According to r2SCAN+D3(BJ), niobium(IV) selenide (NbSe$_2$) (P6$_3$mc) (ε_[11$\bar{2}$0] = +0.5%, uniaxial) has an electronic density of states near the Fermi level (within about 0.4 eV) of 0.722 states/eV per atom, an E(ε) − E(0) of 0.155 meV per atom and a tension-positive uniaxial stress of 0.649 GPa.
At the PBEsol level, tin cadmium telluride (Sn$_5$CdTe$_6$) (C2/m) (ε_[010] = +1%, uniaxial) shows an E(ε) − E(0) of 0.393 meV per atom and a tension-positive uniaxial stress of 0.467 GPa.